Calculated properties

Task: estimate the HSE06-D3(BJ)//r²SCAN+rVV10 result for the reaction GeH4(g) + Cl* → GeH3* + HCl(g) (exchange with a surface group; the two bonds swap partners) at a surface Ge atom on Ge(111)-Cl surface (1.25 nm² slab cell) (remark: not checked against measurements).
Answer: adsorption energy before reaction (negative if bound) -0.19 eV and reaction energy from separated reactants to separated products -0.14 eV

Task: estimate the transition-state theory on ωB97M-V//r²SCAN+rVV10 with a CCSD(T) cluster correction result for the etch step (*O)Si(CH3)3 + HF(g) + H2O(g) → *OH + H2O(g) + SiF(CH3)3(g) (HF breaking the last Si-O back bond, with H2O as the proton's relay) on α-cristobalite SiO$_{2}$(101) surface with 2.4 trimethylsiloxy groups/nm² and 2.4 OH/nm² (lateral cell area of 1.63 nm²) (remark: r2SCAN+rVV10 missed its lab check on barriers).
Answer: log10 of the rate constant (s⁻¹) from the adsorbed state at 25 °C -18.2, log10 of the rate constant (s⁻¹) from the adsorbed state at 250 °C -5.4 and log10 of the rate constant (s⁻¹) from the adsorbed state at 600 °C 1.4

Task: estimate the finite-field PBEsol result for those unreacted O-H bonds that were held in place (12 per cell) around the step O-H* + HfI4 → O-HfI3* + HI on hydroxylated α-Al2O3(0001), with 15.3 bridging OH per nm² (1.4 nm² cell) (remark: not checked against measurements; the product may have lower forms; each bond is taken as a local mode).
Answer: total IR intensity of their stretching modes after the reaction step (electric field normal to the surface) 70 km/mol

Task: estimate the HSE result for Al on Si's site next to F on O's site in ZrSiO4 (I41/amd) (charge -1, spin 1/2, about Cs symmetry, nucleus: O with 1 Si at 1.61 Å and 2 Zr at 2.16 to 2.19 Å, 2.16 Å from the atom with the most spin).
Answer: principal component of A(¹⁷O) with the smallest absolute value 2.37 MHz, ¹⁷O HFC principal value A$_{ii}$ (second largest in magnitude) 8.75 MHz, ¹⁷O HFC principal value A$_{ii}$ (greatest in magnitude) 9.18 MHz and core-polarisation term of the isotropic ¹⁷O HFCC 0.83 MHz

Task: estimate the RPBE//r²SCAN+rVV10 result for the etch step *HfF4 + *O + HF(g) + HF(g) → *HfF4-F + *O-H + HF(g) (HF splitting its H-F bond over HfF4 and O, with a second HF as the proton's relay) on fluorine-terminated m-HfO$_{2}$($\bar{1}$11) with a F surface density of 18.3 nm⁻² (seven-coordinate hafnium site, initial bond distances 1.96, 1.98, 2.22 Å to oxygen and 2.01, 2.05, 2.14, 2.34 Å to fluorine, 1.31 nm² cell) (remark: not checked against measurements; the product is barely a minimum; the surface is metastable, as it has a lower form).
Answer: energy barrier of the back reaction from the adsorbed products 0.03 eV

Task: estimate the PBEsol on HSE06 geometries result for a S dopant on a N site complexed with a Fe dopant on a Ga site (S$_{\mathrm{N}}$–Fe$_{\mathrm{Ga}}$) in GaN (charge 0, spin 2, about Cs symmetry, nucleus: Ga with 4 N at 1.90 to 1.97 Å, 3.27 Å from the atom with the most spin, mean of 2 alike).
Answer: C$_{Q}$(⁶⁹Ga) -12.8 MHz and Voronoi spin population of the atom 0.008 electrons

Q: What does harmonic transition-state theory on RPBE//rev-vdW-DF2 give for H elimination from the amidinate complex Ir(Me-amd)(CO)$_{2}$* to Ir(CH$_{3}$NC(CH$_{3}$)NCH$_{2}$)(CO)$_{2}$* + H* on the NH-covered (5.6 per nm²) (111) face of iridium (1.61 nm² cell, Me-amd: N,N'-dimethylacetamidinate) (remark: the layer has a lower arrangement that the search missed; the layer rearranges into a higher form than its reference, and a lower one may exist; the search may have missed a lower arrangement of the layer; may be too fast, as any rise to the separated fragments isn't counted)?
A: The log₁₀ of the reaction probability per gas-surface collision at 300 °C, without blocking by the layer is -22.9.

Task: estimate the rev-vdW-DF2 result for the band of the C-H stretch of CH bonded to two C (4 modes per cell) at the reacting site after the step RuCp2 → Ru(C5H5)* + C5H5* on adsorbate-free Al(111) (lateral cell size 1.1 nm²) (remark: not checked against measurements; the product may have lower forms).
Answer: infrared intensity per cell for polarization perpendicular to the surface 0.4 km/mol

Task: estimate the r²SCAN+rVV10 on rev-vdW-DF2 geometries result for an ordered monolayer of the thiol C6H6S (R-SH → RS* + ½ H2, R = phenyl) on bare Pd(111) substrate (3.81 molecules/nm², 2 per cell) (remark: not checked against measurements; r2SCAN+rVV10's magnetism here may be an artefact).
Answer: reaction energy per molecule relative to the uncoated surface and gas-phase molecules (negative = favorable) -2.08 eV and substrate workfunction (WF) before SAM deposition 5.33 eV

Task: estimate the transition-state theory with Eckart tunneling on ωB97M-V//ωB97X-D3(BJ) result for the homogeneous gas-phase protolytic reaction between Ga(C$_{2}$H$_{5}$)(OH)$_{2}$ and H$_{2}$O producing Ga(OH)$_{3}$ and C$_{2}$H$_{6}$ (remark: this method missed its lab check on rates).
Answer: base-10 logarithm of the high-pressure-limit probability of reaction per collision at 100 °C -13.8, base-10 logarithm of the high-pressure-limit probability of reaction per collision at 200 °C -11.9, base-10 logarithm of the high-pressure-limit probability of reaction per collision at 300 °C -10.6 and base-10 logarithm of the high-pressure-limit probability of reaction per collision at 400 °C -9.6

Task: estimate the r²SCAN+rVV10 result for the reaction Si-CH3 + H2S → Si-SH + CH4 of one molecule with one Si-CH3 bond in carbon-doped oxide (SiCOH) with one CH3 for every three Si (amorphous Si$_{30}$C$_{10}$O$_{55}$H$_{30}$ model) (in the TS for one 1.84 Å bond picked for low TS energy, with 3 O and 1 C on the attacked Si and 3 H and 1 Si on the leaving C, whose other bonds make 111°, 111° and 111° with the reacting bond) (remark: the glass is a bond-switching model).
Answer: imaginary wavenumber ν̃‡ with the spectator glass atoms fixed 617 cm⁻¹, d(Si–C) between the attacked and leaving atoms 2.18 Å, distance between the attacked Si and the S of the molecule 2.64 Å, S(molecule)–H(transferred) distance 1.85 Å and interatomic distance between the departing C and the migrating H 1.27 Å

Task: estimate the DD-RSH-CAM result for Pt on Al's site in In3AlAs4 (P-43m) (an ordered alloy).
Answer: distance between Pt and its nearest neighbor As in the +2 charge state 2.41 Å, Pt dopant offset from the lattice site at q = +2 0.09 Å, distance between Pt and its nearest neighbor As in the +1 charge state 2.41 Å, Pt dopant offset from the lattice site at q = +1 0.24 Å, distance between Pt and its nearest neighbor As in the 0 charge state 2.42 Å and Pt dopant offset from the lattice site at q = 0 0.23 Å